compound & system & theory & remark & interstitial B energy relative to the most stable B site there [eV] \\
\hline
interphase-boundary diffusion of B along the coincidence-matched Rh(111)/Ti(0001) interface & commensurate 16:13 supercell, rotated 13.9°, with Ti strained 1.6%/1.6% & RPBE & the same calculation in r2SCAN missed its lab check; an idealized interface & 0.00 \\